[ωB97M-V with measured sublimation enthalpies] reaction Rh(hfac)(CO)2(g) + 5/2 O2(g) → Rh(s) + 5/2 CF2O(g) + 2 CO2(g) + 5/2 CO(g) + HF(g), hfac: hexafluoroacetylacetonate (remark: this method missed its lab check): reaction enthalpy at 298 K = -10.25 eV
[ωB97M-V with measured sublimation enthalpies] reaction Cu(P(CH3)3)Cp(g) + 1/6 (CH3)3CNH2(g) → Cu(s) + CpH(g) + P(CH3)3(g) + 1/6 CH3CCH(g) + 1/6 HCN(g) (remark: this method missed its lab check): reaction enthalpy at 298 K = 0.56 eV
[ωB97M-V with measured sublimation enthalpies] reaction RuCl4(g) + 2 [Al(CH3)2Cl]2(g) → Ru(s) + 4 Al(CH3)Cl2(g) + 4 CH3(g) (remark: this method missed its lab check): reaction enthalpy at 298 K = 2.52 eV
[ωB97M(2) with measured sublimation enthalpies] the reaction CoCp2(g) + 20/3 O3(g) → Co(s) + 10 CO2(g) + 5 H2(g) (remark: the same calculation in ωB97M-V missed its lab check): reaction enthalpy at 298 K = -54.28 eV
[ωB97M(2) with measured sublimation enthalpies and rev-vdW-DF2's formation energy of the solid] reaction Sc(MeCp)3(g) + SiH3N(CH3)2(g) → ScSi(s) + 3 cyclo[C(CH2)CHCHCHCH](g) + CH3NCH2(g) + 7/2 H2(g) (remark: the same calculation in ωB97M-V missed its lab check): reaction enthalpy at 298 K = 6.85 eV
[CCSD(T) with measured sublimation enthalpies] the reaction Mo(N(CH3)2)4(g) + 17/6 AlH3(N(CH3)3)(g) → Mo(s) + 17/6 AlH2(N(CH3)2)(g) + 17/6 N(CH3)3(g) + HN(CH3)2(g) + 3/4 H2(g) + 1/12 N2(g) + 1/3 CH4(g): reaction enthalpy at 298 K = -0.95 eV
[ωB97M-V with measured sublimation enthalpies] reaction Pt(CH3)3Cp(g) + 73/8 O2(g) → Pt(s) + 8 CO2(g) + 19/4 H2(g) + 9/4 H2O(g) (remark: this method missed its lab check): reaction enthalpy at 298 K = -39.97 eV
[ωB97M-V with measured sublimation enthalpies and rev-vdW-DF2's formation energy of the solid] reaction 2 Ni(acac)2(g) + 7/2 [AlCl3]2(g) + 13/2 H2(g) → Ni2Al3(s) + 4 Al(acac)Cl2(g) + 13 HCl(g), acac: acetylacetonate (remark: this method missed its lab check): reaction enthalpy at 298 K = 4.32 eV
[ωB97M(2) with measured sublimation enthalpies and rev-vdW-DF2's formation energy of the solid] reaction TiF4(g) + 3/2 Si2H6(g) → TiSi2(s) + SiF4(g) + 9/2 H2(g) (remark: the same calculation in ωB97M-V missed its lab check): reaction enthalpy at 298 K = -2.58 eV
[ωB97M(2) with measured sublimation enthalpies and rev-vdW-DF2's formation energy of the solid] net deposition reaction 5 Mo(CO)6(gas) + 3 SiH4(gas) = Mo5Si3(solid) + 30 CO(gas) + 6 H2(gas) (remark: the same calculation in ωB97M-V missed its lab check): reaction enthalpy at 298 K = 11.61 eV
[ωB97M-V with measured sublimation enthalpies] reaction Ir(hfac)(CO)2(g) + 5 NH3(g) → Ir(s) + 2 CO2(g) + 5 HCN(g) + 5/2 H2(g) + 6 HF(g), hfac: hexafluoroacetylacetonate (remark: this method missed its lab check): reaction enthalpy at 298 K = 4.46 eV
[ωB97M-V with measured sublimation enthalpies and rev-vdW-DF2's formation energy of the solid] reaction of 5 TiCl4(g) with 13 SiH3N(CH3)2(g) to give Ti5Si3(s), 13 CH3NCH2(g), 10 SiCl2(g) and 26 H2(g) (remark: this method missed its lab check): reaction enthalpy at 298 K = 28.66 eV
[CCSD(T) with measured sublimation enthalpies and rev-vdW-DF2's formation energy of the solid] the reaction Ni(acac)2(g) + 2 SiH4(g) → NiSi2(s) + 2 CH2CCHCCH(g) + 3 H2(g) + 4 H2O(g), acac: acetylacetonate: reaction enthalpy at 298 K = 5.17 eV
[CCSD(T) with measured sublimation enthalpies] reaction Ni(Me-amd)2(g) → Ni(s) + 1/2 C2H4(g) + 4 HCN(g) + 3 CH4(g), Me-amd: N,N'-dimethylacetamidinate: reaction enthalpy at 298 K = 2.11 eV